DFT results

| Crystal | Space group | Case | Theory | Remark | Result |
|---|---|---|---|---|---|
| amorphous Zn2SiO4 | - | reaction Si-O + HF → Si-F + H-O of one molecule with one Si-O bond, at one 1.65 Å bond picked for a low product, with the attacked Si bonded to 4 O, and the leaving O to 1 Si and 2 Zn at angles of 119° and 123° to the bond | PBE0-D3(BJ) on r²SCAN+rVV10 geometries | the same calculation in r2SCAN+rVV10 missed its lab check on reaction energies; a learned potential made the glass; other bonds change too; the search is unsure in glasses with a metal; the molecule splits at another bond first | reaction energy relative to the gas-phase molecule and the pristine glass (negative = exothermic) -0.97 eV |
| oxygen vacancy close to the Si(001)–SiO2 interface in structural model 2 | - | 1.4 Å into the amorphous SiO2 from interface 1, total charge +1, reaction: Si-H-Si → Si-Si + H on a nearby anion | HISS | one path at one site in one model; not checked against measurements | forward barrier height 2.19 eV; reverse reaction barrier 1.70 eV; total-energy change from initial to final state 0.49 eV |
| SiH3N(C(CH3)(NCH(CH3)2))(CH(CH3)2)/CoSi2(111) (Si-terminated) | - | - | rev-vdW-DF2 | this method missed its lab check on binding energies | ΔG_ads (harmonic approximation, 200 °C, 10 Pa) 0.54 eV; ΔG_ads (harmonic approximation, 300 °C, 10 Pa) 0.84 eV; ΔG_ads (harmonic approximation, 400 °C, 10 Pa) 1.14 eV |
| Pt | Fm-3m | free-standing 0.69 nm thick (110) film, 5 atomic layers | DFT (PBEsol) | this method missed its lab check on elements' work functions | workfunction ϕ 5.20 eV |
| gas-phase ion-pair formation e⁻ + SiMeF2 → SiMeF⁺ + F⁻ + e⁻ | - | - | PBE0-D3(BJ)//ωB97X-D3(BJ) | not checked against measurements | thermochemical onset at 0 K 10.63 eV |
| amorphous In-Zn-O with In:Zn = 1:2 | - | O vacancy holding one H (charge 0; as H on metal; the missing O was bonded to 4 Zn; nearest metals Zn at 1.7 Å, Zn at 1.8 Å, Zn at 2.3 Å, Zn at 3.2 Å and Zn at 3.4 Å) | HSE06 on r²SCAN geometries | not checked against measurements; a learned potential made the glass; this form is never the stable one in HSE06 | RMS field spread σB of the whole In, Ga and H EPR hyperfine pattern about its center of gravity 594.8 mT; standard deviation σ of the entire In, Ga and H hyperfine pattern in ESR after removing the nucleus with the largest contribution 5.0 mT; normalized participation ratio of the spin density (~160-atom cell) 0.033 |
| unsupported 6-cation-layer Hf0.5Zr0.5O2 (110) slab cleaved from the tetragonal P42/nmc phase | - | indexed with a = 3.6 Å, b = 3.6 Å, c = 5.2 Å, Hf and Zr on alternating planes, each surface with 1 NH in place of O per 26 Å² | PBEsol on r²SCAN+rVV10 geometries | not checked against measurements; it may have no barrier to the lower form; only metastable | surface energy σ (mean of both faces, relative to the crystal and free NH3 and H2O at 0 K) 2.4 J/m^2; E − E_ref (ref.: bulk monoclinic P21/c with isolated NH3 and H2O at 0 K) 754.6 meV per cation; substitution energy relative to the clean slab, per O replaced by NH, with NH3 as reactant and H2O as by-product (negative if exothermic) 0.839 eV |
| hydroxylated (-111) surface of monoclinic HfO2 with 2.3 terminal and 2.3 bridging OH groups per nm² | - | C atom (in CH3; bonded to 3 H, and to O of the surface) of reacted CH2 (turned into CH3 (with H from the slab, on O)), surface coverage 0.76 nm⁻² | r²SCAN ΔSCF on r²SCAN+rVV10 geometries | not checked against measurements; other products may be lower | ΔBE(C 1s) vs. gas-phase CH4 (reference C bonded to 4 H) 0.12 eV; C 1s XPS shift due to initial-state effects, relative to C with 4 bonded H neighbors in CH4 vapor 1.72 eV; final-state contribution to the C 1s core-level shift relative to C bonded to 4 H in gas-phase CH4 -1.60 eV |
| orthorhombic Al2Ca3Si2 | Immm | r2SCAN-relaxed structure, a < b < c | LAK + Boltzmann transport with a constant mean free path | the same calculation in r2SCAN missed its lab check; so anisotropic that a polycrystal's value can lie far from the mean | effective carrier density derived from the magnitude of the averaged Hall coefficient at 295 K 2.64 ×10²² cm⁻³; Hall mobility per nm of mean free path at 295 K 0.625 cm² V⁻¹ s⁻¹ |
| trigonal Al3Ni2 | P-3m1 | at stoichiometry | r²SCAN + transition-state theory with r²SCAN vibrations | this method missed its lab check on diffusion in compounds; leaves out a mechanism that could be faster; a lower path may exist | Arrhenius activation energy of the basal-plane mass-transport diffusion coefficient of complete formula units (not a tracer coefficient) at 300 °C 3.63 eV; lg(D⊥c/(cm²/s)) for net, non-tracer transport of complete formula units, T = 100 °C -49.9; lg(D⊥c/(cm²/s)) for net, non-tracer transport of complete formula units, T = 300 °C -32.8; lg(D⊥c/(cm²/s)) for net, non-tracer transport of complete formula units, T = 400 °C -28.1; basal-plane Arrhenius prefactor of the formula-unit diffusivity for net mass transport, non-tracer 0.1 cm²/s; activation volume of the effective mass-transport diffusion coefficient of complete formula units, non-tracer, ⊥ c 0.52 atomic volumes |
| rutile GeO2 | P4_2/mnm | pair made of a Ge vacancy and an O vacancy (V_Ge–V_O), most stable configuration of each charge state | DD-r²SCAN | not checked against measurements | charge-state -1 relaxation volume, Fermi level pinned to the valence band edge 5.1 Å^3; Ω_rel for q = -1 with EF at the conduction-band minimum -3.2 Å^3 |
| a 6-atom Ag cluster on bare WC(0001), ending in W | - | unreacted with the surface | RPBE | the same calculation in r2SCAN+rVV10 missed its lab check; a larger cell may hold a lower, longer shape | energy of the heaped or upright form less the flat-lying form 0.27 eV |